rhombohedral RbBiSTe (R3m, rhombohedral) | LDA | lowest optical phonon at the zone centre (negative if imaginary) 63.83 cm⁻¹
WNi5Al4 (P4/mmm), -3% biaxial strain in the (001) plane | HSE06 | theoretical band gap 0.00 eV
rhombohedral SnGe3 (R3m, rhombohedral) | optPBE-vdW | density of states within about 0.2 eV of the Fermi level 0.060 states/eV per atom
rhombohedral Zr2Ti5C3N4 (R3m, rhombohedral), (0001)-plane biaxial strain: +1.2% | r2SCAN | density of states within about 0.4 eV of the Fermi level 0.314 states/eV per atom | energy relative to the unstrained cell 4.900 meV/atom | mean in-plane stress, positive in tension 6.314 GPa
trigonal PdNi6Si4 (P3m1, trigonal), cell parameters taken from PdNi6Ge4 | r2SCAN | mean distance to the nearest neighbour 2.360 Å | mean distance from the Si site to its first shell of neighbours 2.516 Å
MgIn2HfO6 (R-3) | HSE06 | energy of formation -2.44 eV/atom
rhombohedral KPrS2 (R-3m, rhombohedral), (0001)-plane biaxial strain: -1.6% | SevenNet-l3i5 (machine-learned potential) | energy relative to the unstrained cell 4.029 meV/atom | mean in-plane stress, positive in tension -1.431 GPa
cubic SrTiIrGa (F-43m, cubic) | PBEsol | volume 17.5 Å³/atom
trigonal Ru2AgCu5 (P3m1, trigonal) | PET-OMat-S (machine-learned potential) | volume 13.2 Å³/atom
rhombohedral AsSe2 (R-3m, rhombohedral) | OFR2 | density of states within about 0.2 eV of the Fermi level 0.542 states/eV per atom
orthorhombic NbNiSi (Pnma, orthorhombic) | PBEsol | density of states within about 0.4 eV of the Fermi level 0.613 states/eV per atom
Sr2Sn3O8 (C2/m) | PBEsol | volume 14.9 Å³/atom